First-principles data

At the r2SCAN meta-GGA level, the neutral boron interstitial (B_i) in rhombohedral Pd3AuP8 (#148) (24-atom cell) shows a max. displacement of host atoms of 0.196 angstrom. According to DFT (PBEsol), rhombohedral AgBC4P3N (#160) has a V/N of 24.1 Å^3/atom. At the r2SCAN meta-GGA level, the (100) face of orthorhombic ordered Sb2Se1.5Te1.5 (#71) (8.5 Å film) (remark: doubtful) shows a work function φ of 4.67 eV. At the GAM level, the neutral phosphorus vacancy (VP) in tetragonal Pd8Zn2P (#123) (44-atom cell) shows an electronic density of states near the Fermi level (within about 0.4 eV) of 0.724 states/eV per atom.